Formula & Symmetry & System & Theory & Result \\
\hline
SrBi$_2$O$_4$ & C2/m & Bi-site Ru (site 2 of 2), 1 in 8 & HSE06 hybrid DFT & computed largest E$_g$ near the Fermi energy 2.276 eV; computed occupied-unoccupied gap 2.276 eV; M$_{tot}$ per cell 1 Bohr magnetons; largest single-site spin moment (m$_{max}$) 0.790 Bohr magnetons \\
Ta$_8$Pb & I4/mmm & - & r2SCAN+rVV10 & computed VBM–CBM gap 0.00 eV \\
MgRuO4 & P2/c & (001) surface, 7.6 Å film & AM05 & surface formation energy 1.18 J/m² \\
(10$\bar{1}$0)-oriented BaMnP$_2$Se$_8$ surface & P$\bar{3}$ & 10.5 Å film & r2SCAN meta-GGA & largest single-site spin moment (m$_{max}$) 3.488 Bohr magnetons \\